| Crystal | Case | Method | Remark | Result |
|---|---|---|---|---|
| amorphous 1:3:6 indium-gallium-zinc oxide | Zn atom (neighbours O at 1.89, 2.04 and 2.06 Å; H at 1.66 Å; nearest metal Zn at 2.68 Å; 1.66 Å from the defect) at an O vacancy holding one H (charge +1; as H on metal; the missing O was bonded to 4 Zn; nearest metals Zn at 2.0 Å, Zn at 2.0 Å, Zn at 2.9 Å, Zn at 2.9 Å and Zn at 3.3 Å) | HSE06 ΔSCF on r2SCAN geometries | not checked against measurements; a learned potential made the glass; without the cell's charged background, about 0.2 eV higher per unit of positive charge | Zn 2p core-level shift (CLS) from the mean Zn binding energy in the pristine film 0.69 eV |
| a-Ga-Zn-O (cation ratio Ga:Zn = 2:1) | Zn atom (with a share of the trapped electrons; neighbours O at 2.02 and 2.14 Å; H at 1.75 Å; nearest metal Ga at 2.42 Å; 1.16 Å from the defect) at an O vacancy with one H 2.3 Å away (charge -1; as H on metal; the missing O was bonded to 2 Ga and 1 Zn; the metals nearest to the vacant site are Zn at 1.2 Å, Ga at 1.7 Å, Ga at 2.5 Å, Ga at 3.0 Å and Ga at 3.1 Å) | HSE06 ΔSCF on r2SCAN geometries | not checked against measurements; a learned potential made the glass; metals trap two of the electrons; without the cell's charged background, about 0.2 eV higher per unit of positive charge | Zn 2p core-level shift (CLS) from the mean Zn binding energy in the pristine film 0.27 eV |
| amorphous 2:1:2 indium-gallium-zinc oxide | nearest metal to an H on metal at an O vacancy holding two H (charge 0) | LAK ΔSCF on r2SCAN geometries | not checked against measurements; a learned potential made the glass; most sites include a lasting rearrangement of the glass | Zn 2p core-level shift (CLS) averaged over 4 Zn sites and referenced to the mean Zn binding energy in the defect-free film 0.36 eV; Zn 2p BE shift vs. the defect-free film's Zn mean (lowest of 4 Zn sites) -0.22 eV; Zn 2p binding energy minus its mean over Zn atoms in the defect-free film, highest of 4 sites where the atom in question is Zn 0.72 eV; site-to-site variation (1σ) in the Zn 2p core-level shift across the 4 sites where the atom in question is Zn 0.43 eV |
| wurtzite AlN | substitutional oxygen on the nitrogen site neighboring substitutional zinc on the aluminum site (O_N–Zn_Al), charge 0, atom: Zn with 3 N at 1.96 to 1.98 Å and 1 O at 2.25 Å, part of the defect | PBEsol ΔSCF on r2SCAN geometries | such values missed their lab check, which had only other elements | ΔEB(Zn 2p) relative to Zn_Al (q = -1) 1.06 eV |